SevenNet-0+D3(BJ) (machine-learned potential) predicts that Ba2CaSe3 in P-3m1 (constrained to the Ba2CaS3 lattice) has an elastic constant C44 of 45.27 GPa, a VRH Poisson's ratio of 0.336, a speed of sound (longitudinal, polycrystalline) of 4.456 km/s, a vt (polycrystal) of 2.214 km/s and a θD^el of 241.2 K.